Relaxed structures from a DFT study of the gas-phase abstraction Sc(N(CH3)2)3 + NH2 → Sc(CH3NCH2)(N(CH3)2)2 + NH3

They can include metastable forms and fragments. Learned potentials proposed many of the starting structures.

The products' complex (6 C, 20 H, 4 N and 1 Sc atoms, doublet), relaxed in ωB97X-D3(BJ):
31
pbc="F F F"
Sc -0.021 0.224 -0.224
C -2.183 -0.836 1.342
H -2.503 0.103 0.842
H -2.307 -0.666 2.432
H -2.921 -1.616 1.051
N -0.829 -1.174 0.97
C -0.361 -2.386 1.593
H -0.373 -2.324 2.702
H -0.976 -3.271 1.319
H 0.678 -2.597 1.289
C 2.964 0.666 -1.016
H 2.711 1.677 -0.654
H 3.359 0.767 -2.05
H 3.802 0.292 -0.39
N 1.805 -0.193 -0.949
C 2.086 -1.542 -1.382
H 1.184 -2.178 -1.286
H 2.415 -1.596 -2.443
H 2.88 -2.031 -0.778
C -0.747 2.514 -0.468
H -1.678 3.098 -0.438
H -0.119 2.654 -1.362
H -1.612 -1.312 -2.02
N -0.113 2.136 0.682
C -0.758 2.482 1.932
H -0.546 3.532 2.204
H -0.384 1.839 2.743
H -1.86 2.371 1.885
N -1.183 -0.402 -2.161
H -1.903 0.251 -2.448
H -0.508 -0.482 -2.916

The reactants' complex (6 C, 20 H, 4 N and 1 Sc atoms, doublet), relaxed in ωB97X-D3(BJ):
31
pbc="F F F"
Sc 0.006 -0.832 0.454
C 3.009 0.098 0.239
H 3.474 0.815 0.949
H 3.831 -0.526 -0.17
H 2.607 0.689 -0.603
N 1.97 -0.691 0.854
C 2.478 -1.486 1.954
H 3.258 -2.208 1.633
H 2.924 -0.862 2.757
H 1.665 -2.075 2.417
C -1.964 -0.79 -1.882
H -2.631 0.087 -2.019
H -2.417 -1.447 -1.122
H -1.959 -1.345 -2.84
N -0.63 -0.403 -1.491
C -0.012 0.48 -2.445
H -0.6 1.411 -2.592
H 0.999 0.765 -2.117
H 0.081 0 -3.439
C -0.297 2.298 0.339
H -0.467 3.045 1.138
H -0.672 2.74 -0.606
H 0.788 2.139 0.249
N -0.965 1.06 0.651
C -2.394 1.197 0.757
H -2.661 1.905 1.565
H -2.838 1.59 -0.18
H -2.857 0.226 0.987
N -1.04 -2.321 1.349
H -0.689 -2.96 2.052
H -1.996 -2.601 1.162
